DFT results

According to r²SCAN+rVV10, P21/c Hf0.5Zr0.5O2 with 3.12% of the cations replaced by Ge and 3.12% by Ce (stress-free, Hf15Zr15GeCeO64 SQS supercell, one configuration) has an effective coordination number of Ce of 6.6, a mean bond length of Ce of 2.242 Å, an effective coordination number of O of 3.4 and a mean bond length of O of 2.127 Å.